DFT results

compound & symmetry & method & remark & formation energy from the elements [eV atom⁻¹] \\
\hline
FeNi$_5$ & #65 & DFT (LDA) & doubtful: it includes the strain energy of another functional's geometry & -0.04 \\
TiRu$_4$Al$_3$ & #123 & DFT (PBEsol) & - & -0.70 \\